DFT results

crystal, case, functional, remark, result
2-atom In cluster on bare β-Mo2N(001), "best structure from the search, no reaction with the substrate", RPBE, the same calculation in r2SCAN+rVV10 missed its lab check, island binding energy per atom with respect to well-separated adatoms (> 0 if bound) 0.00 eV; energy cost of splitting off one atom as an isolated adatom -0.01 eV; cluster binding energy per atom with respect to atoms in vacuum (> 0 if bound) 2.18 eV
a 4-atom Nb cluster on bare AlN(10-10), "lowest form found, unreacted with the surface", HSE06+D3(BJ)//r2SCAN+rVV10, the same calculation in r2SCAN+rVV10 missed its lab check; the flat form isn't level, island binding energy per atom with respect to well-separated adatoms (> 0 if bound) 1.30 eV; cluster binding energy per atom with respect to atoms in vacuum (> 0 if bound) 5.13 eV; energy cost of dividing into two surface-bound clusters with 2 and 2 atoms 2.66 eV
cluster of 4 Mg atoms on a single layer of 1T-HfS2, "best structure from the search, no reaction with the substrate", DFT-PBEsol, the same calculation in r2SCAN+rVV10 missed its lab check; the flat form isn't level, island binding energy per atom with respect to well-separated adatoms (> 0 if bound) -0.30 eV; energy cost of splitting off one atom as an isolated adatom -0.50 eV; excess energy per atom relative to the bulk metal 0.26 eV; cluster binding energy per atom with respect to atoms in vacuum (> 0 if bound) 1.45 eV; energy cost of dividing into two surface-bound clusters with 2 and 2 atoms -0.15 eV
a 5-atom W cluster on bare C54-TiSi2(001), "lowest form found, unreacted with the surface", DFT-PBEsol, "the same calculation in r2SCAN+rVV10 missed its lab check; rests on an intact structure that is metastable against reacting with the surface; the thin slab distorts; the surface is metastable, as it has a lower form", island binding energy per atom with respect to well-separated adatoms (> 0 if bound) 1.42 eV; energy cost of splitting off one atom as an isolated adatom 1.62 eV; excess energy per atom relative to the bulk metal 1.71 eV; cluster binding energy per atom with respect to atoms in vacuum (> 0 if bound) 7.44 eV; energy cost of dividing into two surface-bound clusters with 3 and 2 atoms 2.49 eV
Nb_2 cluster on the clean wurtzite ZnO(10-10) surface, "best structure from the search, no reaction with the substrate", HSE06+D3(BJ)//r2SCAN+rVV10, the same calculation in r2SCAN+rVV10 missed its lab check; rests on an intact structure that is metastable against reacting with the surface; the program warned about an electronic state, island binding energy per atom with respect to well-separated adatoms (> 0 if bound) 0.99 eV; energy cost of splitting off one atom as an isolated adatom 1.98 eV; cluster binding energy per atom with respect to atoms in vacuum (> 0 if bound) 4.28 eV
cluster of 4 Sn atoms on a single layer of 1T-SnS2, "best structure from the search, no reaction with the substrate", r2SCAN+rVV10, this method missed its lab check, island binding energy per atom with respect to well-separated adatoms (> 0 if bound) 0.44 eV; energy cost of splitting off one atom as an isolated adatom 0.94 eV; cluster binding energy per atom with respect to atoms in vacuum (> 0 if bound) 2.76 eV; energy cost of dividing into two surface-bound clusters with 2 and 2 atoms 1.47 eV
2-atom Cu cluster on TiN(111) capped by 1 ML F occupying the N sites of the following layer, "best structure from the search, no reaction with the substrate", r2SCAN+rVV10, this method missed its lab check; the intact adatom is only metastable; an idealized termination, island binding energy per atom with respect to well-separated adatoms (> 0 if bound) 1.18 eV; energy cost of splitting off one atom as an isolated adatom 2.37 eV
a 5-atom Rh cluster on bare monoclinic WO3(001), "lowest form found, unreacted with the surface", rev-vdW-DF2, the same calculation in r2SCAN+rVV10 missed its lab check, island binding energy per atom with respect to well-separated adatoms (> 0 if bound) 0.88 eV; energy cost of splitting off one atom as an isolated adatom 1.96 eV; excess energy per atom relative to the bulk metal 1.85 eV; cluster binding energy per atom with respect to atoms in vacuum (> 0 if bound) 4.26 eV; energy cost of dividing into two surface-bound clusters with 3 and 2 atoms 3.11 eV
TiC(100)-supported Zn_6 cluster (bare support), "best structure from the search, no reaction with the substrate", DFT-PBEsol, "the same calculation in r2SCAN+rVV10 missed its lab check; a larger cell may hold a lower, longer shape", island binding energy per atom with respect to well-separated adatoms (> 0 if bound) 0.87 eV; energy cost of splitting off one atom as an isolated adatom 0.97 eV; excess energy per atom relative to the bulk metal 0.33 eV; cluster binding energy per atom with respect to atoms in vacuum (> 0 if bound) 1.26 eV; energy cost of dividing into two surface-bound clusters with 4 and 2 atoms 0.93 eV; energy cost of dividing into two surface-bound clusters with 3 and 3 atoms 1.10 eV
RuAl(110)-supported Re_4 cluster (bare support), "best structure from the search, no reaction with the substrate", r2SCAN+rVV10, this method missed its lab check; the program warned about an electronic state; the slab's magnetism may be an artefact, island binding energy per atom with respect to well-separated adatoms (> 0 if bound) 0.74 eV; energy cost of splitting off one atom as an isolated adatom 1.61 eV; excess energy per atom relative to the bulk metal 1.59 eV; cluster binding energy per atom with respect to atoms in vacuum (> 0 if bound) 6.37 eV; energy cost of dividing into two surface-bound clusters with 2 and 2 atoms 1.49 eV
"Sb_4 on H-terminated Si(100)-(2×1), one H per dimer atom", "best structure from the search, no reaction with the substrate", HSE06+D3(BJ)//r2SCAN+rVV10, the same calculation in r2SCAN+rVV10 missed its lab check; a much lower form may have been missed; rests on an intact structure that is metastable against reacting with the surface; the flat form isn't level, island binding energy per atom with respect to well-separated adatoms (> 0 if bound) 2.03 eV; energy cost of dividing into two surface-bound clusters with 2 and 2 atoms 3.31 eV
Nb_6 adsorbed on TMS-functionalized α-cristobalite SiO2(101) (2.4 O-TMS and 2.4 OH groups per nm²), "best structure from the search, no reaction with the substrate", r2SCAN+rVV10, this method missed its lab check; an atom lies within the surface; may include a change of the surface itself; rests on an intact structure that is metastable against reacting with the surface, island binding energy per atom with respect to well-separated adatoms (> 0 if bound) 3.04 eV